When neutral antisite tin on the titanium sublattice (SnTi) in SnTi2ZrSe8 in #12 (36-atom host supercell) is calculated with r²SCAN+rVV10, the density of states within about 0.4 eV of the Fermi energy is 0.213 states/eV per atom.
We ran EAM (force field) on PtPd3Co8Ni4 in #156 and found that its V/N is 12.2 Å³/atom.
We ran hybrid DFT (HSE06) on Zn3HgCdTe5(11-20) in #160 (d_slab = 6.6 Å) and found that its mean nearest-neighbour (NN) spacing is 2.668 Å, its film thickness measured between the outermost atomic centers is 5.108 Å and its separation of the closest pair of atoms is 2.595 Å.
We ran MACE-MPA-0 (machine-learned potential) on Sn2Pd4La(100) in #136 (d_slab = 4.0 Å) and found that its surface energy is 1.17 J m⁻².
We ran r²SCAN+rVV10 on Nb16Mg2C9 in #12 (near configuration) and found that its density of states within about 0.4 eV of the Fermi energy is 0.484 states/eV per atom.
We ran LAK on a neutral zinc monovacancy (VZn) in ZnAs2 in #98 (arsenic-rich, 24 atoms/cell) (remark: doubtful: it includes the strain energy of another functional's geometry) and found that its E_form is 1.85 eV.
We ran HSE06+D3(BJ) on a sheet of Hf2ZrSnS8 in Pm (2 layers) and found that its theoretical smallest valence-to-conduction band gap at the same k-point is 2.264 eV.
We ran hybrid DFT (HSE06) on the (100) surface of Bi2O2S in Pnnm (3.8 Å film) and found that its surface energy is 0.29 J m⁻².
We ran optB88-vdW on a neutral scandium monovacancy (VSc) in InPt2ScSr in #119 (25-atom host supercell) and found that its density of states within about 0.4 eV of the Fermi energy is 0.614 states/eV per atom.
We ran r²SCAN+D3(BJ) on a neutral vanadium monovacancy (v_V) in VRbN2 in #227 (32-atom host supercell) and found that its net magnetic moment of the simulation cell (spin only) is 4.971 Bohr magnetons and its maximum local spin moment is 0.449 Bohr magnetons.
When Al3Cu2Ni2(11-20) in #160 (d_slab = 5.4 Å) is calculated with AM05 (remark: doubtful: it includes the strain energy of another functional's geometry), the surface energy is 1.78 J m⁻².
We ran optB88-vdW on Hf6Sn2Ge in P-62m (remark: doubtful: it includes the strain energy of another functional's geometry) and found that its E_f is -0.41 eV/atom.
We ran r²SCAN+rVV10 on neutral antisite niobium on the manganese sublattice (NbMn) (site 1 of 4) in IrMn8Nb3 in #156 (36-atom host supercell) and found that its density of states within about 0.4 eV of the Fermi energy is 1.134 states/eV per atom.
When YTi2Al4 in I4/mmm is calculated with hybrid DFT (HSE06) (remark: doubtful: it includes the strain energy of another functional's geometry), the E_f is -0.48 eV/atom.
We ran hybrid DFT (HSE06) on AgCo5Ti4(110) in #123 (d_slab = 6.3 Å) (remark: doubtful: it includes the strain energy of another functional's geometry) and found that its surface energy is 2.02 J m⁻².
When Y2PTe(11-20) in #194 (d_slab = 10.1 Å) is calculated with MS-B86bl, the vacuum work function is 3.05 eV.
We ran hybrid DFT (HSE06) on LaTeO4F(010) in #12 (d_slab = 7.6 Å) and found that its mean nearest-neighbour (NN) spacing is 1.957 Å, its film thickness measured between the outermost atomic centers is 6.490 Å and its separation of the closest pair of atoms is 1.799 Å.
We ran DFT (PBEsol) on Pd2SrP4 in #139 and found that its E_f is -0.68 eV/atom.
When a scandium-for-zirconium substitution (ScZr) in GaRhZr in #189 (dopant: Sc, 11.1%) is calculated with AM05 (remark: doubtful: the cells may differ in a second way, such as a distortion that only some of them made, so their differences needn't come from the stated change), the density of states within about 0.4 eV of the Fermi energy is 0.578 states/eV per atom.
We ran SCAN on AlCuIrMg in #216 (remark: doubtful) and found that its density of states within about 0.4 eV of the Fermi energy is 0.355 states/eV per atom.
We ran DFT (PBEsol) on CrCdTlCl6 in #149 and found that its lowest Γ-point phonon frequency excluding acoustic modes (imaginary reported as negative) is 31.54 1/cm.
When RhTeBr in #156 is calculated with LDA+SOC (remark: without LO-TO splitting), the highest Γ-point phonon frequency is 246 1/cm.
When neutral interstitial helium (He_i) in Al5RhY in #123 (vs. pure elements, 56 atoms/cell) is calculated with DFT (PBEsol), the E_form is 1.24 eV.
When GaTl2LiF6(11-20) in #164 (d_slab = 11.7 Å) is calculated with HSEsol, the valence band maximum below the vacuum level is 8.22 eV.
We ran hybrid DFT (HSE06) on a neutral yttrium monovacancy (VY) (next to 4 Se and 2 Si) in Y2SiSe in #123 (32-atom host supercell) and found that its density of states within about 0.4 eV of the Fermi energy is 0.269 states/eV per atom.
When an iridium-for-mercury substitution (IrHg) in cinnabar-type HgO (sublattice concentration 1/12) is calculated with hybrid DFT (HSE06), the theoretical largest spacing between adjacent energy levels near the Fermi level is 0.542 eV, the theoretical highest occupied to lowest unoccupied eigenvalue gap is 0.436 eV, the net magnetic moment of the simulation cell (spin only) is 1 Bohr magnetons and the maximum local spin moment is 0.595 Bohr magnetons. Measurements on undoped HgO (Pnma) find a band gap of 2.19 eV (photoconductivity).
When a tellurium-for-arsenic substitution (TeAs) (site 1 of 2) in Sc6P2As3Sb in #2 (sublattice concentration 1/9) is calculated with DFT (PBEsol), the density of states within about 0.4 eV of the Fermi energy is 0.181 states/eV per atom.
When In2RuMg(110) in #63 (d_slab = 9.7 Å) is calculated with r²SCAN+rVV10, the density of states within about 0.2 eV of the Fermi energy is 0.610 states/eV per atom.
We ran DFT (r2SCAN) on a neutral nickel monovacancy (VNi) (next to 8 Ni and 4 Sn) in SnInNi6 in #123 (vs. pure elements, 32 atoms/cell) (remark: doubtful: it includes the strain energy of another functional's geometry) and found that its E_form is 0.95 eV.
We ran MACE-MPA-0 (machine-learned potential) on AlY4Se2 in #63 and found that its bulk modulus K is 70 GPa.
We ran DFT (PBEsol) on TiSe in P-6m2 and found that its E_f is -1.26 eV/atom. When TiSe (phase not stated) is measured, the formation enthalpy is -222 kJ/mol (298.15 K, provisional value, uncertainty 42 kJ/mol, phase homogeneity range uncertain, calorimetry).
When the (010) surface of Ca2YAu3 in Cmmm (15.2 Å film) is calculated with DFT (PBEsol), the surface energy is 0.72 J m⁻².